{"compound": "hydroxylated monoclinic HfO2(001), with 7.6 bridging OH per nm²", "system": "O atom (bonded to H and C; donating an H bond to O) of intact adsorbed acetylacetone (enol), coverage 0.95 per nm²", "method": "r2SCAN ΔSCF on r2SCAN+rVV10 geometries", "remark": "its lab check passed, but had no case like this; at best metastable, as a reacted form is lower", "O 1s BE (vs. E_vac of the adsorbate-free surface, one-point calibration to experiment) [eV]": 538.02, "O 1s BE shift from the substrate signal [eV]": 2.71, "initial-state contribution to the O 1s core-level shift relative to the substrate peak [eV]": 1.62, "final-state contribution to the O 1s core-level shift relative to the substrate peak [eV]": 1.09}
{"compound": "hydroxylated α-Al2O3(0001), with 5.1 terminal OH and 5.1 bridging OH per nm²", "system": "surface O atom (bonded to 2 H and Al; donating an H bond to O; 0.3 Å below the adsorbate-free surface's top heavy atom) beside intact adsorbed pyridine, coverage 0.73 per nm²", "method": "r2SCAN ΔSCF on r2SCAN+rVV10 geometries", "remark": "a bond of the surface opens", "O 1s BE (vs. E_vac of the adsorbate-free surface, one-point calibration to experiment) [eV]": 539.35, "O 1s BE shift from the substrate signal [eV]": 2.83, "initial-state contribution to the O 1s core-level shift relative to the substrate peak [eV]": 1.77, "final-state contribution to the O 1s core-level shift relative to the substrate peak [eV]": 1.06}
{"compound": "α-cristobalite SiO2(101) with 4.9 single silanols per nm²", "system": "surface O atom (bonded to H and Si, and to V of the adsorbate; 0.2 Å below the adsorbate-free surface's top heavy atom) beside the adsorbed product of the step O-VOCl2* + H → O-VOCl* + HCl (earlier: VOCl3 binds at O-H and loses Cl as HCl), coverage 0.61 per nm²", "method": "PBEsol ΔSCF on r2SCAN+rVV10 geometries", "remark": "its lab check passed, but had no case like this; the product may have lower forms", "O 1s BE (vs. E_vac of the adsorbate-free surface, one-point calibration to experiment) [eV]": 539.82, "O 1s BE shift from the substrate signal [eV]": 1.88}
{"compound": "hydroxylated (-111) surface of monoclinic ZrO2 with 4.5 bridging OH groups per nm²", "system": "surface O atom (bonded to 3 Zr, and to Zr of the adsorbate; 0.9 Å below the adsorbate-free surface's top heavy atom) beside the adsorbed product of the step O-Zr(C5H5)(NMe2)2* → O-Zr(C5H5)(NMeCH2)* + HNMe2 (earlier: ZrCp(NMe2)3 binds at O-H and loses NMe2 as HNMe2), coverage 0.75 × 10¹⁴ cm⁻²", "method": "PBEsol ΔSCF on r2SCAN+rVV10 geometries", "remark": "its lab check passed, but had no case like this; the product may have lower forms", "O 1s BE (vs. E_vac of the adsorbate-free surface, one-point calibration to experiment) [eV]": 534.86, "O 1s BE shift from the substrate signal [eV]": 0.03}